{"formula": "native copper oxide modeled as Cu2O(100) with 5.6 bridging OH nm⁻²", "case": "reaction Mo(cht)(CO)3 → C10H7MoO3* + H* (by C-H scission; Mo(cht)(CO)3 = tricarbonyl(cycloheptatriene)molybdenum), 1.43 nm² cell", "xc": "r2SCAN+rVV10", "QTAIM charge of the reacting Cu atom at the transition state [e]": 0.57, "QTAIM charge of the reacting O atom at the transition state [e]": -1.18, "QTAIM charge of the reacting C atom at the transition state [e]": -0.40, "QTAIM charge of the reacting H atom at the transition state [e]": 0.40}
{"formula": "bare Cu(111)", "case": "reaction HfCp(NMe2)3 → Hf(C5H5)(NMe2)2* + NMe2* (HfCp(NMe2)3 = (cyclopentadienyl)tris(dimethylamido)hafnium) at a full inhibitor layer of 1,3-dimethylimidazol-2-ylidene (bound by IMe → C5H7N2* + ½ H2; 3.4 per nm²), less one molecule per cell,, 1.48 nm² cell", "xc": "r2SCAN+rVV10", "remark": "the inhibitors move aside, over an unknown barrier", "QTAIM charge of the reacting Cu atom at the transition state [e]": 0.19, "QTAIM charge of the reacting Hf atom at the transition state [e]": 2.23, "QTAIM charge of the reacting N atom at the transition state [e]": -1.10}